PET-OMAD-S (machine-learned potential) gives Hf2GeSiO8 in I-4m2 (+1.5% shear strain between [110] and [001]) a strain energy per atom of 0.750 meV/atom and a stress in shear of 1.435 GPa.
DFT (LDA) gives half-Heusler TiNiSn in F-43m (+2.25% biaxial strain in the (001) plane) a strain energy per atom of 13.29 meV/atom and an average of the two in-plane principal stresses (tension taken as positive) of 6.083 GPa.
rigid-ion Morse (force field) predicts that ilmenite-type magnesium metastannate (biaxial ε∥ = -0.5%, (0001) plane) has a strain energy per atom of 0.613 meV/atom and an average of the two in-plane principal stresses (tension taken as positive) of -1.755 GPa.
PBE+D3(BJ) gives TaVO5 in P21/m (+2.4% biaxial strain in the (001) plane) a strain energy per atom of 10.53 meV/atom and an average of the two in-plane principal stresses (tension taken as positive) of 5.813 GPa.
AM05 gives InGaAlP₃ in P3m1, No. 156 (biaxial ε∥ = -2%, (0001) plane) a strain energy per atom of 9.546 meV/atom and an average of the two in-plane principal stresses (tension taken as positive) of -3.514 GPa.
DFT-PBEsol predicts that ordered Si₀.₅Ge₀.₅ in Pmma, No. 51 (sheared by +1.8% between the [010] and [100] axes) has a strain energy per atom of 0.919 meV/atom and a stress in shear of 0.751 GPa.
DFT-PBE predicts that TiPtSi in Pnma (+0.8% biaxial strain in the (001) plane) has a strain energy per atom of 1.957 meV/atom and an average of the two in-plane principal stresses (tension taken as positive) of 2.569 GPa.
PBE+D3(BJ) gives LiScS₂ in P3m1, No. 156 (biaxial ε∥ = +1%, (0001) plane) a strain energy per atom of 0.910 meV/atom and an average of the two in-plane principal stresses (tension taken as positive) of 0.786 GPa.